crystal & space group & system & functional & remark & result \\
\hline
tetragonal Ta5Mn4Ni & P4/mmm, tetragonal & - & PET-OMat-S (machine-learned potential) & - & volume 14.4 Å³/atom \\
rhombohedral V2WMn2 & R-3m, rhombohedral & - & DFT (r2SCAN) & - & density of states within about 0.2 eV of the Fermi level 0.818 states/eV per atom; shear modulus (Hill average) 116.5 GPa; Young's modulus (Hill average) 303.8 GPa; elastic constant C11 406.2 GPa; elastic constant C12 168.6 GPa; elastic constant C13 195.6 GPa \\
triclinic C6H28N6S6Ge2 & P-1, triclinic & - & DFT (r2SCAN) & - & volume 10.7 Å³/atom \\
In3Al2Sb2As3 & Imm2 & +3% biaxial strain in the (010) plane, other dimensions held & N12 & - & energy relative to the unstrained cell 18.78 meV/atom; mean in-plane stress, positive in tension 3.382 GPa \\
cubic CaIn3 & Pm-3m, cubic & - & PET-MAD-S 1.6 (machine-learned potential) & without LO-TO splitting & highest zone-center phonon frequency 181 cm-1 \\
monoclinic Ca2Nb2O7 & C2/m, monoclinic & -1% (001) biaxial strain & DFT (r2SCAN) & - & energy relative to the unstrained cell 1.397 meV/atom; mean in-plane stress, positive in tension -1.265 GPa \\
orthorhombic MgCdHgS3 & C222, orthorhombic & - & DFT-PBEsol & - & hole mass (harmonic mean over directions) 0.363 m_e; energy relative to the Imm2 order 0.704 meV/atom \\
orthorhombic Hf2ZrTaW4Si4 & Amm2, orthorhombic & - & DFT (r2SCAN) & - & lattice constant a 8.843 Å; lattice constant b 5.084 Å; lattice constant c 8.482 Å; density 12.86 g/cm³; mean distance to the nearest neighbour 2.589 Å \\
monoclinic Mo3S2Se4 & Cm, monoclinic & +2.25% (001) biaxial strain & r²SCAN+D3(BJ) & - & energy relative to the unstrained cell 6.868 meV/atom; mean in-plane stress, positive in tension 2.518 GPa \\
CaMgAuSi2 & I-4m2 & on the lattice of SrMgAuSi2 & DFT-PBEsol & - & density of states within about 0.2 eV of the Fermi level 0.225 states/eV per atom; shear modulus (Hill average) 39.72 GPa; Young's modulus (Hill average) 98.47 GPa; elastic constant C11 112.6 GPa; elastic constant C12 24.72 GPa; elastic constant C13 39.50 GPa \\
triclinic MgAg2SiTe3S & P1, triclinic & - & PET-OMat-S (machine-learned potential) & - & volume 29.2 Å³/atom \\
monoclinic Fe3Ir5 & P2/m, monoclinic & - & DFT-PBEsol & - & net magnetic moment 0.00 μB/atom \\
monoclinic SnPtS2Te2 & P2/m, monoclinic & - & r²SCAN+D3(BJ) & - & volume 25.7 Å³/atom \\
GeSiO3 & P2/c & - & DFT-PBEsol & - & mean distance from the Ge site to its first shell of neighbours 2.117 Å \\
KCdCl2Br & P4/mmm & - & DFT-PBEsol & - & elastic constant C33 58.98 GPa; elastic constant C44 8.84 GPa; Poisson's ratio (Hill average) 0.325; longitudinal speed of sound in a polycrystal 3.837 km/s; transverse speed of sound in a polycrystal 1.952 km/s; elastic Debye temperature 212.0 K \\
orthorhombic Sc3CuO & Cmcm, orthorhombic & pressurized to 3 GPa & MACE-MPA-0 (machine-learned potential) & - & volume 15.8 Å³/atom \\
monoclinic YBiO2Te & P2_1/m, monoclinic & - & DFT-PBEsol & - & onset of strong absorption (10 per μm) 2.456 eV; reflectance at 589 nm 34.64 %; refractive index at 589 nm 3.851; extinction coefficient at 589 nm 0.191; refractive index at 193 nm 1.457; extinction coefficient at 193 nm 1.983 \\
C4H8N12Se6 & P21/c & - & rVV10 & - & density 2.710 g/cm³; mean distance to the nearest neighbour 1.353 Å; lattice constant a 7.446 Å; lattice constant b 11.82 Å; lattice constant c 11.73 Å; β of the conventional cell 124.1 ° \\
trigonal Cd3N2 & P-3m1, trigonal & - & DFT (r2SCAN) & - & density of states within about 0.2 eV of the Fermi level 0.085 states/eV per atom \\
Sr2AuZn3 & Imm2 & - & WC & - & formation energy -0.34 eV/atom \\
rhombohedral Fe6Co & R-3m, rhombohedral & pressurized to 1.5 GPa & hybrid DFT (HSE06) & - & density of states within about 0.2 eV of the Fermi level 0.434 states/eV per atom; spin polarisation near the Fermi level -57.66 %; largest spin moment on one atom 3.005 μB \\
Se2S & P21 & at 4 GPa & DFT (LDA) & - & computed smallest direct gap 1.055 eV \\
Pd3In2 & P-3m1 & - & DFT (LDA) & - & density of states within about 0.2 eV of the Fermi level 0.488 states/eV per atom \\
tetragonal Mn4Ni5 & I4/mmm, tetragonal & -3% (001) biaxial strain & DFT-PBEsol & not the ground state & strain normal to the (001) plane 3.522 % \\